{"compound": "Ti7Sr2O16", "space_group": "R-3, rhombohedral", "method": "r²SCAN", "hole eff. mass (ab plane) [mₑ]": 2.8, "m*h,∥c [mₑ]": 5.2}
{"compound": "NaCsB2Br8", "space_group": "P-3, trigonal", "method": "r2SCAN+rVV10", "hole eff. mass (ab plane) [mₑ]": 8.2, "m*h,∥c [mₑ]": 3.8}